1. Mg4Au3Sb (I4/mmm): GGA-PBEsol (remark: without LO-TO splitting) highest Γ-point phonon frequency 291 1/cm
2. Pt2Ge3 (P-3m1): vdW-DF3-opt1 (remark: without LO-TO splitting) highest Γ-point phonon frequency 188 1/cm